Calculated properties

wurtzite CoO(0001) with 5.7 bridging OH per nm² (a model of cobalt's native oxide) versus amorphous SiO2 with 4.1 OH per nm², initial uptake of Mo(CO)6 with no inhibitor, precursor at 10 Pa by transition-state theory on optB88-vdW//r2SCAN+rVV10 (no better than guessing on published processes) (remark: r2SCAN+rVV10 missed its lab check on sticking probabilities; first steps on ideal surfaces, not a film's selectivity; one patch of a glass that a learned potential made; the slab has a lower form; this approach missed its lab check on selectivity; this method nearly closes the oxide's gap) -> base-10 logarithm of the oxidized-Co-to-SiO₂ uptake rate ratio at 150 °C -0.7, base-10 logarithm of the oxidized-Co-to-SiO₂ uptake rate ratio at 250 °C -0.7, base-10 logarithm of the oxidized-Co-to-SiO₂ uptake rate ratio at 350 °C -0.7